We ran LDA on V<sub>2</sub>Ni [#140] and found that its DOS near E<sub>F</sub> (about ±0.2 eV) is 1.213 states/eV per atom.

We ran LAK on GeC [#115] and found that its DOS near E<sub>F</sub> (about ±0.2 eV) is 0.195 states/eV per atom.

When Ti<sub>3</sub>Ru [#225] is calculated with vdW-DF, the DOS near E<sub>F</sub> (about ±0.2 eV) is 1.310 states/eV per atom, the ⟨v<sub>F</sub>⟩ is 3.038 10⁵ m/s, the spin polarisation of the electronic states near the Fermi level is -16.63 % and the maximum atom-resolved spin moment is 1.256 μ_B.

We ran PBEsol on Hf<sub>2</sub>Ga<sub>3</sub> [#63] ([010] axis strained by +1.5%, remaining dimensions unchanged) and found that its DOS near E<sub>F</sub> (about ±0.2 eV) is 0.347 states/eV per atom and its σ<sub>uniaxial</sub> (tensile > 0) is 3.374 GPa.

When Ag<sub>2</sub>BiTlSe<sub>4</sub> [#12] is calculated with PBEsol+D3(BJ), the DOS near E<sub>F</sub> (about ±0.2 eV) is 0.399 states/eV per atom.

When IrCu4Ag [P3m1] is calculated with BEEF-vdW (remark: doubtful: the average over energy may be far from the value at the Fermi level itself, and can even change the other way), the DOS near E<sub>F</sub> (about ±0.2 eV) is 0.559 states/eV per atom.

When CrSn [#198] is calculated with r2SCAN (remark: not the ground state), the DOS near E<sub>F</sub> (about ±0.2 eV) is 0.748 states/eV per atom, the spin polarisation of the electronic states near the Fermi level is -27.31 % and the maximum atom-resolved spin moment is 3.584 μ_B.

When Al<sub>2</sub>Ga<sub>2</sub>N<sub>3</sub>As [#156] (under uniaxial strain of -2.4% in the [0001] direction) is calculated with r2SCAN, the DOS near E<sub>F</sub> (about ±0.2 eV) is 0.077 states/eV per atom, the E<sub>strained</sub> − E<sub>unstrained</sub> is 5.821 meV per atom and the σ<sub>uniaxial</sub> (tensile > 0) is -5.644 GPa.

When Ti<sub>3</sub>CrC<sub>4</sub> [#166] is calculated with LDA, the DOS near E<sub>F</sub> (about ±0.2 eV) is 0.350 states/eV per atom and the maximum atom-resolved spin moment is 0.000 μ_B.

When V<sub>6</sub>NiSi [#200] is calculated with WC, the DOS near E<sub>F</sub> (about ±0.2 eV) is 1.767 states/eV per atom.

When Pt<sub>2</sub>RuAl<sub>4</sub> [#160] is calculated with optB88-vdW (remark: doubtful: the average over energy may be far from the value at the Fermi level itself, and can even change the other way), the DOS near E<sub>F</sub> (about ±0.2 eV) is 0.550 states/eV per atom.

When Ti<sub>3</sub>VRu<sub>4</sub> [#123] is calculated with EV93, the DOS near E<sub>F</sub> (about ±0.2 eV) is 0.538 states/eV per atom.

When Zr2Sn [I4/mcm] is calculated with LDA, the DOS near E<sub>F</sub> (about ±0.2 eV) is 0.559 states/eV per atom.

We ran WC on Hf<sub>2</sub>Rh<sub>2</sub>GaAl [#187] (at the lattice parameters of Ti<sub>2</sub>Rh<sub>2</sub>GaAl) and found that its DOS near E<sub>F</sub> (about ±0.2 eV) is 0.472 states/eV per atom.

When La2Pt4Al3Si [P-4m2] is calculated with rVV10, the DOS near E<sub>F</sub> (about ±0.2 eV) is 0.578 states/eV per atom.

We ran SCAN on ReCo<sub>2</sub>Ge [#225] and found that its DOS near E<sub>F</sub> (about ±0.2 eV) is 0.436 states/eV per atom, its ⟨v<sub>F</sub>⟩ is 4.359 10⁵ m/s, its spin polarisation of the electronic states near the Fermi level is 50.02 % and its maximum atom-resolved spin moment is 1.708 μ_B.

We ran PBEsol on Cr3Si-type V<sub>3</sub>Pt (under uniaxial strain of -1% in the [111] direction) and found that its DOS near E<sub>F</sub> (about ±0.2 eV) is 1.442 states/eV per atom, its E<sub>strained</sub> − E<sub>unstrained</sub> is 1.023 meV per atom and its σ<sub>uniaxial</sub> (tensile > 0) is -2.337 GPa.

When CaCuOS [#129] is calculated with WC (remark: doubtful), the DOS near E<sub>F</sub> (about ±0.2 eV) is 0.938 states/eV per atom.

When URuSn5 [P4/mmm] is calculated with LDA (VWN), the DOS near E<sub>F</sub> (about ±0.2 eV) is 1.493 states/eV per atom, the spin polarisation of the electronic states near the Fermi level is 64.25 % and the maximum atom-resolved spin moment is 2.030 μ_B.

When V<sub>2</sub>Se [#129] (under uniaxial strain of +1.6% in the [001] direction) is calculated with LDA, the DOS near E<sub>F</sub> (about ±0.2 eV) is 0.859 states/eV per atom.

We ran PBEsol on TaNb<sub>3</sub>B<sub>4</sub> [#221] (under uniaxial strain of +0.8% in the [110] direction) and found that its DOS near E<sub>F</sub> (about ±0.2 eV) is 0.215 states/eV per atom, its E<sub>strained</sub> − E<sub>unstrained</sub> is 0.858 meV per atom and its σ<sub>uniaxial</sub> (tensile > 0) is 2.864 GPa.

We ran PBEsol on TlRuCrO<sub>6</sub> [#149] and found that its DOS near E<sub>F</sub> (about ±0.2 eV) is 0.748 states/eV per atom, its spin polarisation of the electronic states near the Fermi level is 9.02 % and its maximum atom-resolved spin moment is 1.336 μ_B.

When In<sub>3</sub>Se<sub>4</sub> [#166] (under an applied pressure of 3 GPa) is calculated with BEEF-vdW, the DOS near E<sub>F</sub> (about ±0.2 eV) is 0.176 states/eV per atom.

When YAu<sub>2</sub>Al<sub>2</sub> [#139] is calculated with PBEsol+SOC, the DOS near E<sub>F</sub> (about ±0.2 eV) is 0.541 states/eV per atom.

When ThCr2Si2-type BaPd<sub>2</sub>As<sub>2</sub> (under an applied pressure of 1.5 GPa) is calculated with PBEsol, the DOS near E<sub>F</sub> (about ±0.2 eV) is 0.430 states/eV per atom.

We ran rMS-RPBEl on Mg2HfBiO6 [R3, #146] (remark: doubtful: the average over energy may be far from the value at the Fermi level itself, and can even change the other way) and found that its DOS near E<sub>F</sub> (about ±0.2 eV) is 0.478 states/eV per atom.

We ran MS0 on Ta<sub>2</sub>Mo<sub>5</sub> [#166] and found that its DOS near E<sub>F</sub> (about ±0.2 eV) is 0.445 states/eV per atom.

We ran vdW-DF-C09 on PdAu<sub>2</sub>Sn<sub>4</sub> [#166] (at the lattice parameters of PdAu<sub>2</sub>In<sub>4</sub>) and found that its DOS near E<sub>F</sub> (about ±0.2 eV) is 0.402 states/eV per atom.

When WC-type MoP (under +2.4% shear between [11-20] and [0001]) is calculated with HSE06, the DOS near E<sub>F</sub> (about ±0.2 eV) is 0.289 states/eV per atom, the ⟨v<sub>F</sub>⟩ is 7.849 10⁵ m/s, the E<sub>strained</sub> − E<sub>unstrained</sub> is 4.880 meV per atom and the shear stress component is 4.621 GPa.

When BaGe2 [P-3m1] (on the lattice of BaSi2) is calculated with PBEsol+D3(BJ), the DOS near E<sub>F</sub> (about ±0.2 eV) is 0.185 states/eV per atom and the ⟨v<sub>F</sub>⟩ is 5.501 10⁵ m/s.

We ran PBEsol on RuFe<sub>3</sub>Zn<sub>4</sub> [#123] (at the lattice parameters of RuFe<sub>3</sub>Al<sub>4</sub>) and found that its DOS near E<sub>F</sub> (about ±0.2 eV) is 0.886 states/eV per atom, its spin polarisation of the electronic states near the Fermi level is -52.49 % and its maximum atom-resolved spin moment is 2.211 μ_B.

When SrZn<sub>2</sub>Sb<sub>2</sub> [#164] is calculated with r2SCAN, the DOS near E<sub>F</sub> (about ±0.2 eV) is 0.022 states/eV per atom.